(110)-stacked superlattice of perovskite-structured BaTiO3 and BaZrO3, 2 and 2 cation planes in turn, stress-free, space group Pma2, pseudocubic axes a ≤ b by PBEsol on r2SCAN+rVV10 geometries (remark: not checked against measurements) → ⟨Z*_aa⟩ of Zr 6.55 e, mean Born charge of zirconium in the b direction 6.55 e, mean zirconium Born dynamical charge along c 6.12 e, ⟨Z*_aa⟩ of O -3.06 e, mean Born charge of oxygen in the b direction -3.06 e, mean oxygen Born dynamical charge along c -2.79 e
(110)-stacked superlattice of perovskite-structured SrZrO3 and BaZrO3, P42/nmc phase, stress-free 1/1 cation-layer sequence, a ≤ b along the pseudocubic axes by PBEsol on r2SCAN+rVV10 geometries (remark: not checked against measurements) → ⟨Z*_aa⟩ of Zr 6.03 e, mean Born charge of zirconium in the b direction 6.03 e, mean zirconium Born dynamical charge along c 6.02 e, ⟨Z*_aa⟩ of O -2.89 e, mean Born charge of oxygen in the b direction -2.89 e, mean oxygen Born dynamical charge along c -2.90 e